AuCN (gold monocyanide) (#160) by rev-vdW-DF2 → elastic tensor component C44 -1.31 GPa
RbKZrCl6 (#82) by PET-OMAD-S+D3(BJ) (machine-learned potential) → elastic tensor component C44 7.34 GPa, Voigt-Reuss-Hill Poisson ratio ν_VRH 0.332, speed of sound (longitudinal, polycrystalline) 3.029 km s⁻¹, transverse wave speed cT in a polycrystalline solid 1.520 km s⁻¹, Debye temperature ΘD from the average sound velocity 171.0 K
In2Ge2S7 (#227) by PET-OMAD-S (machine-learned potential) → average volume per atom 20 Å³ per atom
TiSeS4 (#10) by DFT-LDA (remark: doubtful: it includes the strain energy of another functional's geometry) → formation enthalpy -0.8 eV atom⁻¹
Y2RePt3Si4 (#115), +4.5% (001) biaxial strain by v2-sregTM → mean density of states in a window of roughly ±0.2 eV centred on EF 0.401 states/eV per atom
Ag2CdSiSe2Te2 (Cm) by HSE06 hybrid DFT → energy relative to the Fmm2 ordering -3.473 meV atom⁻¹
NaLi2Rh3S6 (#148) by DFT-LDA → calculated direct gap Eg,dir 0.926 eV
delta-oxovanadium(V) phosphate, uniaxially strained by +1% along [001] by PET-MAD-S 1.6 (machine-learned potential) → elastic strain energy 0.691 meV atom⁻¹, uniaxial stress (+ tensile, − compressive) 1.698 GPa
Ba2OsP2 (#139), pressurized to 2 GPa by r2SCAN meta-GGA → net magnetization 0.1 μB/atom
KCO2H (#63), (100) in-plane biaxial strain of +2%, no out-of-plane cell relaxation by r2SCAN meta-GGA → hole conductivity effective mass (directional harmonic mean) 2.655 mₑ, 50th-percentile optical transition energy 12.85 eV, elastic strain energy 0.838 meV atom⁻¹, ⟨σ∥⟩ (tension positive) 0.861 GPa
SrCa3Po4 (Pm-3m), +1.5% biaxial strain in the (110) plane by DFT-LDA → calculated band gap Eg 1.3 eV
CoNiCu (P3m1) by DFT (PBEsol) → average volume per atom 11 Å³ per atom
Cd3SnTe3S (#8) by r2SCAN meta-GGA → electron band mass 0.34 mₑ
C14H14Cl2HgN2O (#2), pressurized to 3 GPa by PBEsol+D3(BJ) → electron band mass 2.30 mₑ
K4AuI2Cl (#10) by GW (G₀W₀@r2SCAN) → calculated band gap Eg 5.5 eV
Cu2GeSeS2 (#9) by PET-OMAD-S (machine-learned potential) → bulk modulus 76 GPa
PbTe (lead monotelluride) (#194) by r2SCAN meta-GGA → 50th-percentile optical transition energy 2.667 eV
Y4V3GaO12 (#2), lattice fixed to that of Y4Al3GaO12 by r2SCAN meta-GGA → net magnetization 0.3 μB/atom
HfAg5 (P4/mmm) by TM (remark: doubtful) → Im(ñ) at 589 nm 3.788
C3H6N8 (#2), +1% (001) biaxial strain by r2SCAN+D4 → calculated band gap Eg 4.4 eV
PtInGa (#129) by DFT (PBEsol) → formation enthalpy -0.5 eV atom⁻¹
FePtF6 (#163), FM ordering by HSE06 hybrid DFT → largest local spin magnetic moment μ_spin 4.199 Bohr magnetons
IrCoCu2Al6 (P-3m1), P-3m1 order with 33% unlike pairs by MACE-MPA-0 (machine-learned potential) → modulus of rigidity (Hill average) 76.94 GPa, VRH Young's modulus 194.0 GPa, ω_max(Γ) of the simulation cell 370.8 1/cm, energy relative to the P3m1 ordering -0.343 meV atom⁻¹, Voigt-Reuss-Hill Poisson ratio ν_VRH 0.261, speed of sound (longitudinal, polycrystalline) 6.265 km s⁻¹
La2Mn3ZnSi4 (#115), FM ordering by AM05 → mean density of states in a window of roughly ±0.2 eV centred on EF 0.686 states/eV per atom, spin polarisation near the Fermi level -25.71 %, largest local spin magnetic moment μ_spin 2.989 Bohr magnetons